DFT results

B3LYP-D4/C-PCM gives the transition state in the aqueous cleavage of the Ge-O bond of Ge(GeH3)3-OGeH3 (a cluster model of germanium's native oxide) by water (3 further explicit waters, in pure water, direct path with no adduct; at this point: Ge-O forms, Ge-O breaks and 4 H transfers) a Ge–O distance to the leaving group of 2.157 Å, an imaginary frequency magnitude of 850 cm⁻¹, a bond-forming Ge–O distance of 2.263 Å and a bond angle between the attacking and departing groups of 172 °.
HSE06 ΔSCF on r2SCAN geometries gives the metal atom (of those within 4 Å) whose 1s level changes most at an O vacancy (charge +2) in non-crystalline Ga$_{2}$O$_{3}$ (remark: not checked against measurements; a learned potential made the glass; some sites aren't minima in HSE06; some sites include a lasting rearrangement of the glass) a site-to-site variation (1σ) in the Ga 2p core-level shift across the 16 sites where the atom in question is Ga of 0.48 eV.
B2GP-PLYP-D3(BJ)//ωB97X-D3(BJ) predicts that the gas-phase dissociative ionization e⁻ + RuH2(CO)3 → RuH2(CO)2⁺ (rearranged) + CO + 2 e⁻ (remark: not checked against measurements) has a minimum energy thermochemically required for the reaction at 0 K of 10.05 eV.
rev-vdW-DF2//r2SCAN+rVV10 predicts that trimethylaluminium adsorbed on a full inhibitor layer of (dimethylamino)trimethylsilane (bound by SiMe3(NMe2) → SiC5H14N* + ½ H2; 1.9 per nm²) on bare Ru(0001) (1.57 nm² cell) (remark: not checked against measurements; the inhibitors move aside, over an unknown barrier) has a molecular adsorption energy, E(surface + molecule) − E(surface) − E(molecule) of -0.61 eV.